DFT results

tetragonal Ti2Ni [I4/mmm], (102)-oriented surface, spin-unpolarized by r2SCAN -> E_surf 2.20 J m-2
rhombohedral ordered YTe0.5S0.5 [R3m], (01-15)-oriented surface by r2SCAN -> E_surf 0.77 J m-2
BaSiP2 [C2/c], (10-1) surface by r2SCAN -> E_surf 0.69 J m-2
orthorhombic ScInTe3 [Cmc21], (010)-oriented surface by r2SCAN+rVV10 -> E_surf 0.13 J m-2
orthorhombic CuPS [Pbcn], (100)-oriented surface by r2SCAN -> E_surf 0.40 J m-2
tetragonal ZnIn2SnP4 [I-42m], (110)-oriented surface by r2SCAN+rVV10 -> E_surf 0.90 J m-2
BaPd3P2 [C2/m], (100) surface by r2SCAN -> E_surf 0.68 J m-2
orthorhombic Cs2WSe4 [Pnma], (010)-oriented surface by r2SCAN+rVV10 -> E_surf 0.24 J m-2
tetragonal Sr2ZnReO6 [I4/m], (301)-oriented surface by r2SCAN -> E_surf 1.00 J m-2
GeSi7 [R3m], (10-14) surface by r2SCAN (remark: may be polar) -> E_surf 1.54 J m-2
cubic Fe7Ir [Im-3m], (321)-oriented surface by r2SCAN -> E_surf 2.67 J m-2
YBiTe3 [R3m], (11-20) surface by r2SCAN+rVV10 -> E_surf 0.70 J m-2